compound, space group, method, net magnetization [μB/atom]
PuRu, "Pm-3m, #221", LDA, 2.2